Simulation summary

monoclinic K₂CeCu₂Se₄ (#12) by r²SCAN+rVV10 -> mean electron mass 25.00 electron masses
Sc2Hf2N3 (C2/m) by DFT-r2SCAN -> absorption of a small sphere in water (400 to 700 nm) 21 μm²/μm³, absorption of a small sphere in water (700 to 1350 nm) 7.3 μm²/μm³
orthorhombic Y₃AuN (#63) by DFT-r2SCAN -> bulk modulus 93 GPa
triclinic TaSeO₅ (#1) by r²SCAN shifted to the HSE06 gap -> onset of direct absorption at 1 per μm 4.93 eV, calculated onset above band gap 0.19 eV, onset of direct absorption at 10 per μm 5.44 eV, direct absorption at 589 nm 0.00 per μm, efficiency of an ideal solar cell 0.5 μm thick by direct absorption 0.0 %